First-principles data

## CdZn5S6 in R3, uniaxial strain ∥ [11-20]: +4.5%
mBJ results
electron effective mass m*: 0.27 m_e

## C6H6N4O2 in P-1, at 6 gigapascals
LDA results
electron effective mass m*: 2.03 m_e